Computed values

HSE06@PBE predicts that Ba2SrSi6N2O12 (P3) (at 6 GPa) has a computed bandgap of 6.59 eV.

HSE06@PBE predicts that K2PtC2 (P-3m1) has a computed lowest direct bandgap of 1.729 eV.

PBE+D3(BJ) predicts that ordered InSb0.5As0.5 (Ima2, orthorhombic) (remark: doubtful: it includes the strain energy of another functional's geometry) has a ΔEf of -0.08 eV per atom.

TASK gives CdSnO2 (P4mm, tetragonal) (under 1.5 GPa) a computed lowest direct bandgap of 2.020 eV.

PET-OMat-S (machine-learned potential) gives MnFe3 (P2/m, monoclinic) a ΔEf of 0.05 eV per atom.

GGA-PBE predicts that Ni3Sn2Sb2 (Cm, monoclinic) ((001) plane strained biaxially by +1%) has a computed bandgap of 0.00 eV.

GGA-PBE predicts that ordered K0.5Na0.5Cl (P-3m1, trigonal) has a lowest zone-center optical phonon frequency (negative if imaginary) of 91.81 1/cm and a direction-averaged optical dielectric constant of 2.396.

GGA-PBEsol gives ordered Mg0.25Zn0.75Cl2 (Immm, orthorhombic) (remark: without LO-TO splitting) a highest-frequency Γ mode without LO–TO splitting of 333 1/cm.

r²SCAN gives Al2PAs (P3m1) (+2.4% shear strain between [0001] and [1-100]) a computed bandgap of 1.97 eV.

HSE06@PBE gives a freestanding sheet of SnS2 a computed bandgap of 2.37 eV.

GGA-PBE predicts that D023 MnPd3 (I4/mmm, tetragonal) (magnetic ordering: ferromagnetic) has a unit-cell parameter a of 3.933 angstrom, a c-axis length of 15.67 angstrom, a theoretical density of 10.26 g/cm3 and an average nearest-neighbor distance of 2.767 angstrom. In experiments on MnPd3 (long-period Cu3Au-type superlattice, I4/mmm), a = 3.87 Å (powder, neutron diffraction).

GGA-PBE predicts that KSrFe4As4 (C2/m, monoclinic) (uniaxially strained by +0.5% along [001]) has a V/N of 19.2 Å³ per atom.

GGA-PBEsol gives ZrGe3O8 (C222) (-3% biaxial strain in the (100) plane) a computed lowest direct bandgap of 2.745 eV.

LDA gives Ca2TiVO6 (P4/mmm, tetragonal) (at the lattice parameters of Sr2TiVO6) a density of states within about 0.2 eV of the Fermi energy of 0.267 states/eV per atom, a spin polarization P close to the Fermi level of 34.62 % and a maximum atom-resolved spin moment of 0.487 μ_B.

PBE+D3(BJ) gives ordered W0.5Mo0.5Te2 (Pm, monoclinic) ((001) plane strained biaxially by -3%) a unit-cell parameter a of 6.114 angstrom, a unit-cell parameter b of 3.377 angstrom, a c-axis length of 14.03 angstrom, a theoretical density of 9.086 g/cm3, an average nearest-neighbor distance of 2.726 angstrom and a minimum first-shell distance around Mo of 2.693 angstrom.

PET-OMat-S (machine-learned potential) predicts that KScGa8 (C2/m, monoclinic) has a V/N of 20.7 Å³ per atom.